- WCu$_{2}$S$_{4}$, As atom occupying a S lattice site ($\mathrm{As_{S}}$) in a sheet, 25% As substitution: LDA (remark: doubtful) cell spin magnetic moment 0.239 μB, maximum spin magnetic moment on a single atom 0.041 μB
- AlFeO$_{3}$ (R32), Mn atom occupying a Fe lattice site ($\mathrm{Mn_{Fe}}$), 1 out of 8: BLYP cell spin magnetic moment 1 μB, maximum spin magnetic moment on a single atom 3.723 μB
- NbTaO$_{5}$ (P2/m), N atom occupying an O lattice site ($\mathrm{N_{O}}$) (site 6 of 6), 5% N substitution: PBE cell spin magnetic moment 1.002 μB, maximum spin magnetic moment on a single atom 0.474 μB
- spinel In$_{2}$MgO$_{4}$ (Fd$\bar{3}$m), neutral In vacancy ($\mathrm{V_{In}}$), 28 atoms per supercell: PBE+D3(BJ) (remark: doubtful) cell spin magnetic moment 3 μB
- Si-I, neutral Cu in an interstitial position ($\mathrm{Cu_{i}}$), 32 atoms per supercell: HSE06 (remark: doubtful) cell spin magnetic moment 0.494 μB, maximum spin magnetic moment on a single atom 0.005 μB
- Sc$_{2}$O$_{3}$ (R$\bar{3}$c), Pb atom occupying a Sc lattice site ($\mathrm{Pb_{Sc}}$), 25% Pb substitution: PBEsol (remark: doubtful: the moment doesn't fit the electron count, so bands are partly filled on this k-mesh) cell spin magnetic moment 0.861 μB, maximum spin magnetic moment on a single atom 0.146 μB
- rorisite (CaFCl), Rb atom occupying a Ca lattice site ($\mathrm{Rb_{Ca}}$), 1 out of 8: PBEsol cell spin magnetic moment 0.999 μB, maximum spin magnetic moment on a single atom 0.169 μB
- AlCuCl$_{4}$ (P$\bar{4}$2c), neutral native Cu interstitial ($\mathrm{Cu_{i}}$), 24 atoms per supercell: LDA (remark: doubtful) cell spin magnetic moment 0.002 μB, maximum spin magnetic moment on a single atom 0.000 μB
- ordered Mg$_{0.5}$Zn$_{0.5}$SnO$_{3}$ (R3), Bi atom occupying a Sn lattice site ($\mathrm{Bi_{Sn}}$) (site 2 of 2), 1 out of 8: PBEsol cell spin magnetic moment 0.926 μB, maximum spin magnetic moment on a single atom 0.145 μB
- ordered Si$_{0.5}$Ge$_{2.5}$N$_{4}$ (Pm), Al atom occupying a Ge lattice site ($\mathrm{Al_{Ge}}$) (site 3 of 5), 1 out of 10: PBEsol (remark: doubtful: the moment doesn't fit the electron count, so bands are partly filled on this k-mesh) cell spin magnetic moment 0.572 μB, maximum spin magnetic moment on a single atom 0.131 μB
- Si$_{6}$CN$_{7}$ (P$\bar{3}$), long dopant–dopant distance: LDA (remark: doubtful: the moment doesn't fit the electron count, so bands are partly filled on this k-mesh) cell spin magnetic moment 1 μB, maximum spin magnetic moment on a single atom 0.187 μB
- ordered ZnSn$_{0.5}$Ge$_{0.5}$O$_{3}$ (R3), neutral Ge vacancy ($\mathrm{V_{Ge}}$), 40 atoms per supercell: PBEsol cell spin magnetic moment 4 μB, maximum spin magnetic moment on a single atom 0.304 μB